First-principles data

Calculations on SnPbTe2 (P4/mmm) with WC yield an E$_{mix}$ (ref. PbTe and SnTe, both Fm$\bar{3}$m) of 5.876 meV/atom.